DFT results

Crystal, Space group, Case, Method, Result
SrCaMgP2, "Cmc2_1, #36", T = 300 K, r2SCAN+rVV10, force from third-order IFCs as % of that from second-order IFCs at classical thermal displacements 17; four-phonon scattering as a percentage of all scattering of heat-carrying phonons 5; tunnelling contribution as a percentage of thermal conductivity 4
Ag(C4H4N2)(NO2), "C2/c, #15", -, r2SCAN+rVV10, Ag-projected ⟨ω_ph⟩ 87 cm⁻¹; C-projected ⟨ω_ph⟩ 855 cm⁻¹; O-projected ⟨ω_ph⟩ 393 cm⁻¹; N-projected ⟨ω_ph⟩ 686 cm⁻¹; H-projected ⟨ω_ph⟩ 1686 cm⁻¹
InAl2Sb3, Cc, at 300 K, r2SCAN+rVV10, lattice thermal conductivity along the a axis within a single 100 nm grain 4.9 W/m·K; lattice contribution to the thermal conductivity along b within one grain of size 100 nm 4.1 W/m·K; κ_L along c in a single 100 nm grain 4.8 W/m·K
GaCrGeO6, "P4_2nm, #102", T = 300 K, r2SCAN+U, median free path of the heat carriers 27 nm; κ-weighted median phonon speed 4.4 km s⁻¹; median phonon lifetime (heat-carrying modes) 5.4 ps